Calculated properties

Calculations on SrZnH4 in Cmc21 with r²SCAN yield a crystal density of 3.79 g cm⁻³, an energy relative to competing phases of 69 meV per atom and an E_coh of 2.45 eV atom⁻¹.
Calculations on IrSbS in Pca21 (no spin) with r²SCAN yield a crystal density of 10.25 g cm⁻³ and an E_coh of 4.79 eV atom⁻¹. Experiment gives IrSbS (tolovkite, P213) a density of 10.5 g/cm³.